Simulation summary

In experiments on unstrained Li2Se (antifluorite, Fm-3m), a = 6.017 Å. In experiments on unstrained Li2Se (fluorite, Fm-3m), the density is 2.83 g/cm³ (X-ray).
Task: estimate the DFT (PBEsol) result for antifluorite Li2Se (Fm-3m) (+2% uniaxial deformation along [111]).
Answer: unit cell dimension a 5.980 angstrom, calculated density 2.885 g/cm^3, mean distance to the closest neighbouring atom 2.579 angstrom, smallest first-neighbour distance of selenium 2.579 angstrom, maximum first-shell Se–neighbour separation r_max 2.619 angstrom and mean transverse strain ε_trans -0.346 %

Task: estimate the DFT (PBE) result for Co3LiNa2O6 (C2/m).
Answer: ΔE_mix vs. R-3m LiCoO2 and R-3m NaCoO2 18.53 meV per atom